First-principles data

We ran vdW-DF-C09 on RuCo₂PtRh₂Al₆ (space group Pmm2, No. 25) (remark: doubtful: it includes the strain energy of another functional's geometry) and found that its formation energy is -0.85 eV/atom. We ran GGA-PBEsol on In3Ga4AlP8 (space group Pm) (+6.75% shear strain between [100] and [010]) and found that its calculated minimum direct band gap is 0.854 eV. We ran HSE06 on TaW₅Ti (space group Fmm2, No. 42) and found that its electronic DOS in a window of about ±0.2 eV centered on the Fermi energy is 0.486 states/eV per atom. When BaSbAs₂ (space group C2/m, No. 12) (2 GPa) is calculated with GGA-PBEsol, the volume per atom is 27.3 Å³ per atom. We ran GGA-PBEsol on CsYbO₂ (space group R-3m, No. 166) and found that its softest optical mode frequency at q = 0 (negative if unstable) is 49.38 cm⁻¹. We ran PET-MAD-S 1.6 (machine-learned potential) on CaMgNiGa₂ (space group P4/mmm, No. 123) and found that its volume per atom is 19.8 Å³ per atom. We ran GGA-PBEsol on ordered Mg₀.₅Cd₀.₅Te (space group Amm2, No. 38) (uniaxial [010] strain of +2%) and found that its median energy of optical transitions is 4.397 eV, its strain-induced change in total energy is 0.884 meV/atom and its longitudinal stress in uniaxial tension (+) or compression (−) is 0.461 GPa. When LN-type ZnSnO₃ (uniaxial [1-100] strain of +3.6%) is calculated with rigid-ion Morse (force field), the volume per atom is 11.2 Å³ per atom. When Ti2Ag (space group Cmcm) is calculated with r²SCAN, the calculated energy band gap is 0.00 eV. When SnPt₃S₄Se₄ (space group P3m1, No. 156) (1 GPa) is calculated with rev-vdW-DF2, the volume per atom is 20.1 Å³ per atom. We ran r²SCAN on TeSe₃O (space group P1, No. 1) and found that its electron effective mass m* is 0.89 mₑ. When Sr2Sn2Bi (space group Cmmm) is calculated with AM05, the calculated energy band gap is 0.00 eV. We ran evGW0@r2SCAN on ordered MgS₀.₁₂₅Se₀.₈₇₅ (space group P3m1, No. 156) ((0001) biaxial strain, ε∥ = -4.5%, ε⊥ = 0) and found that its calculated energy band gap is 4.75 eV. We ran r²SCAN on Cd2Zn3S3Te2 (space group R3m) and found that its electron effective mass m* is 0.16 mₑ. When Fr3HI2 (space group P-3m1) is calculated with GGA-PBEsol (remark: doubtful), the direction-averaged hole mass mh (harmonic mean) is 6.151 mₑ. We ran rev-vdW-DF2 on Mo3MnSe8 (space group R-3m) and found that its volume per atom is 20.3 Å³ per atom.